Computed values

DFT-PBEsol gives Hf5ZrO3 (P31m, No. 157) (remark: without LO-TO splitting) a top optical phonon of 419 cm⁻¹.

DFT-PBEsol gives Bi2ZrO5 (Cmc2_1, No. 36) (remark: without LO-TO splitting) a top optical phonon of 780 cm⁻¹.

AM05 predicts that ordered Ta0.5Nb0.5 (Fd-3m, No. 227) (remark: without LO-TO splitting) has a top optical phonon of 210 cm⁻¹.

DFT-r2SCAN predicts that Ca2AuO2Cl (R-3m, No. 166) (remark: without LO-TO splitting) has a top optical phonon of 608 cm⁻¹.

r2SCAN+D3(BJ) gives SeOF2 (P21/m) (remark: without LO-TO splitting) a top optical phonon of 1030 cm⁻¹.

DFT-r2SCAN predicts that ordered Pt4NiZn0.5Hg0.5 (I4/mmm, No. 139) (remark: without LO-TO splitting) has a top optical phonon of 242 cm⁻¹.

DFT-r2SCAN predicts that CdHg2In3Sb3Se3 (Cm, No. 8) (remark: without LO-TO splitting) has a top optical phonon of 198 cm⁻¹.

DFT-HSE06 predicts that Hf2GeN (P6_3/mmc, No. 194) (-1.2% (0001) biaxial strain) (remark: without LO-TO splitting) has a top optical phonon of 555 cm⁻¹.

rVV10 gives ordered Hf0.5Zr0.5S2 (P2/m, No. 10) (-3% strain along [010], no Poisson relaxation) (remark: without LO-TO splitting) a top optical phonon of 337 cm⁻¹.

HSE03 predicts that NbVAu2 (P4/mmm, No. 123) (remark: without LO-TO splitting) has a top optical phonon of 194 cm⁻¹.

DFT-PBEsol gives MgMnC2O6 (R-3, No. 148) (-0.5% (10-10) biaxial strain) (remark: without LO-TO splitting) a top optical phonon of 1427 cm⁻¹.

SevenNet-l3i5+D3(BJ) (machine-learned potential) gives Na2SrOsO6 (Fm-3m, No. 225) (remark: without LO-TO splitting) a top optical phonon of 841 cm⁻¹.